Task: estimate the HSE06 result for Cu3Au-type Pt3Ti.
Answer: lowest optical phonon at the zone centre (negative if imaginary) 101.8 cm⁻¹

Task: estimate the PET-OMat-S (machine-learned potential) result for K2BaSrI6 (C2/m, No. 12).
Answer: bulk modulus 11 GPa